1. hydroxylated m-ZrO<sub>2</sub>(-111) with 4.5 bridging OH/nm², reaction Hf(MeCp)2Me(OMe) → Hf(MeCp)2(OMe)* + Me* (Hf(MeCp)2Me(OMe) = methoxo(methyl)bis(methylcyclopentadienyl)hafnium), 1.33 nm² cell: optB88-vdW//r²SCAN+rVV10 (remark: r2SCAN+rVV10 missed its lab check on barriers; includes a rearrangement of the surface) activation energy from the adsorbed state 1.04 eV
2. bare ruthenium(0001), reaction Ru(EtCp)2 → C14H17Ru* + H* (by C-H scission; Ru(EtCp)2 = bis(ethylcyclopentadienyl)ruthenium), 1.01 nm² cell: optB88-vdW//r²SCAN+rVV10 (remark: r2SCAN+rVV10 missed its lab check on barriers; a higher saddle may lie on the way; crowded by its periodic images; the adsorbed molecule has a nearly broken bond) activation energy from the adsorbed state 0.50 eV
3. hydrogen-free a-SiOC containing 9 at.% carbon (Si<sub>42</sub>C<sub>10</sub>O<sub>64</sub> cell), reaction Si-O + H2 → Si-H + H-O of one molecule with one Si-O bond, at the bond with the lowest transition state found: r²SCAN on r²SCAN+rVV10 geometries (remark: barely checked against measurements; the glass is a bond-switching model; probably about 0.2 eV too low, to judge by coupled cluster on molecules) activation energy relative to the molecule's lowest-energy state next to the bond 1.58 eV
4. amorphous Si3N4 with 4.3 NH2 and 4.3 NH per nm², carrying the product of Ru(chd)(CO)3 → Ru(chd)(CO)2* + CO, reaction Ru(chd)(CO)2* + H2 → Ru(chd)(CO)2(H2) (which leaves the surface), 1.16 nm² cell: rev-vdW-DF2//r²SCAN+rVV10 (remark: not checked against measurements; its edge-sharing tetrahedra may be unusually reactive; one patch of a glass that a learned potential made; the slab has a lower form) activation energy from the adsorbed state 0.86 eV, ΔE<sub>TS</sub> (vs. separated reactants) 0.68 eV, ΔE<sub>rxn</sub> (separated reactants → adsorbed products) 0.16 eV, net reaction energy with reactants and products at infinite separation 0.74 eV, desorption energy of the gaseous by-product 0.58 eV